First-principles data

1. α-cristobalite SiO2(101) with a single-silanol surface concentration of 4.9 × 10¹⁴ cm⁻², reaction O-H* + SiMe2(OMe)2 → O-SiMe2(OMe)* + MeOH (first ligand exchange), 1.63 nm² cell: r2SCAN+rVV10 H-O distance at the transition state (a bond that the reaction forms, shorter of two) 1.19 Å, H-O distance at the transition state (a bond that the reaction forms, longer of two) 1.38 Å, TS bond length of the new Si-O bond 1.72 angstrom, interatomic O-H distance at the TS for the shorter of two bonds that break 1.08 angstrom, transition-state O-H bond length, longer of the two bonds broken 1.21 angstrom, saddle-point distance R(Si···O) of the bond broken in the reaction 1.85 angstrom